Calculated properties

According to PBE0-D3(BJ)//ωB97X-D3(BJ), the gas-phase dissociative electron attachment e⁻ + SiH3(SH) → SiH3 + SH⁻ (remark: not checked against measurements) has a thermochemical threshold E$_{th}$(0 K) of 1.45 eV.

At the ωB97M-V//ωB97X-D3(BJ) level, the gas-phase dissociative ionization e⁻ + Ga(NEt2)3 → Ga(NEt2)2⁺ + NEt2 + 2 e⁻ (remark: not checked against measurements) shows a thermochemical threshold E$_{th}$(0 K) of 8.76 eV.

According to ωB97M-V//ωB97X-D3(BJ), the gas-phase ion-pair formation e⁻ + GeEt2Cl2 → GeEtCl2⁻ + C2H5⁺ + e⁻ (remark: not checked against measurements) has a thermochemical threshold E$_{th}$(0 K) of 8.32 eV.

At the PBE0-D3(BJ)//ωB97X-D3(BJ) level, the MoOF⁻ + O dissociation channel of electron attachment to an isolated MoO$_{2}$F molecule (remark: not checked against measurements) shows a thermochemical threshold E$_{th}$(0 K) of 4.92 eV.

At the PBE0-D3(BJ)//ωB97X-D3(BJ) level, the gas-phase dissociative electron attachment e⁻ + i-C3F7OCH3 → CF3CF(O)CF3⁻ + CH3 (parent molecule: heptafluoroisopropyl methyl ether) (remark: not checked against measurements) shows a thermochemical threshold E$_{th}$(0 K) of -0.58 eV.

According to CCSD(T)//ωB97X-D3(BJ), the gas-phase dissociative electron attachment e⁻ + SiMe3(OH) → SiMe3⁻ + OH (remark: not checked against measurements) has a thermochemical threshold E$_{th}$(0 K) of 4.71 eV.

According to r2SCAN-D4//ωB97X-D3(BJ), the gas-phase dissociative electron attachment e⁻ + V(SH)2 → V(SH) + SH⁻ (remark: not checked against measurements) has a thermochemical threshold E$_{th}$(0 K) of 1.12 eV.

At the B2GP-PLYP-D3(BJ)//ωB97X-D3(BJ) level, the gas-phase dissociative ionization e⁻ + HtBu-amd → CH3C(NH)NC(CH3)3⁺ (rearranged) + tBu + 2 e⁻ (parent molecule: N,N'-di-tert-butylacetamidine) (remark: this method's mean absolute error is over its lab check's limit) shows a thermochemical threshold E$_{th}$(0 K) of 8.46 eV.